Simulation summary

| crystal | space group | method | ΔE relative to R3m [meV per atom] |
|---|---|---|---|
| 4H-SiC | P63mc | GFN1-xTB (tight binding) | 8.07 |